According to hybrid DFT (HSE06), a neutral Ge vacancy (next to 2 Ge and 8 Ta) in Ta4VGe3 (space group C2/c) (32-atom cell) has a DOS within ~0.4 eV of EF of 0.399 states/eV per atom.
According to optB88-vdW, the neutral Vac_C defect (next to 6 Ta) in MoTa2Zr2C5 (space group C2/m, monoclinic) (simulation box of 30 atoms) has a DOS within ~0.4 eV of EF of 0.302 states/eV per atom.
At the r2SCAN+SOC level, Pd2CoSe4 (space group C2/m, monoclinic) shows a DOS within ~0.4 eV of EF of 0.557 states/eV per atom and a mixing enthalpy with respect to C2/m Pd3Se4 and C2/m Co3Se4 of 42.60 meV/atom.
At the DFT (PBEsol) level, Sb3TeSe (space group P2/m) shows a DOS within ~0.4 eV of EF of 0.478 states/eV per atom.
According to DFT (PBEsol), vanadium incorporated on the Al sublattice in AlCo2Si2 (space group P-3m1, trigonal) (on 1 of 6 sublattice sites) has a DOS within ~0.4 eV of EF of 0.327 states/eV per atom.
According to hybrid DFT (HSE06), the Cu_Co defect (site 2 of 3) in Al4Co5Nb (space group P4/mmm, tetragonal) (on 1 of 20 sublattice sites) has a DOS within ~0.4 eV of EF of 0.193 states/eV per atom.
At the DFT (r2SCAN) level, the neutral Cu_Ru defect in Al4Cu3Ru (space group P4/mmm, tetragonal) (simulation box of 32 atoms) shows a DOS within ~0.4 eV of EF of 0.274 states/eV per atom.
At the optB88-vdW level, Ga2Ti3N (space group P4_132, cubic) shows a DOS within ~0.4 eV of EF of 0.721 states/eV per atom.
According to DFT (LDA), Au substituting for Al in AlB2 (space group P6/mmm) (6.25% Au) has a DOS within ~0.4 eV of EF of 0.142 states/eV per atom.
According to hybrid DFT (HSE06), the Ge_As defect (3-fold site) in Ga2B3N3As2 (space group Cm, monoclinic) (16.7% Ge doping) has a DOS within ~0.4 eV of EF of 0.054 states/eV per atom.
At the r2SCAN+SOC level, In substituting for Sc in ScTe (space group P63/mmc) (1 in 16) shows a DOS within ~0.4 eV of EF of 0.623 states/eV per atom.
At the hybrid DFT (HSE06) level, the Ti_Sc defect in ScSrSb (space group I4/mmm, tetragonal) (on 1 of 10 sublattice sites) shows a DOS within ~0.4 eV of EF of 0.498 states/eV per atom, a spin polarisation near the Fermi level of 29.08 %, a total spin moment ms of the cell of 9.558 Bohr magnetons and a maximum site-projected spin moment of 2.036 Bohr magnetons.
According to SG4, A15 AuTa3 (space group Pm-3n, cubic) has a DOS within ~0.4 eV of EF of 1.107 states/eV per atom.
According to DFT (r2SCAN), the neutral Cu_i defect in Pt2S2SeTe (space group Cm, monoclinic) (simulation box of 36 atoms) has a DOS within ~0.4 eV of EF of 0.266 states/eV per atom.
According to OFR2, GaPtSc (space group P31m, trigonal) has a DOS within ~0.4 eV of EF of 0.574 states/eV per atom.
According to DFT (r2SCAN), the neutral Co_Mo defect in AlCo2Mo (space group Fm-3m, cubic) (simulation box of 32 atoms) has a DOS within ~0.4 eV of EF of 0.448 states/eV per atom, a spin polarisation near the Fermi level of 67.00 %, a total spin moment ms of the cell of 22.91 Bohr magnetons and a maximum site-projected spin moment of 1.814 Bohr magnetons.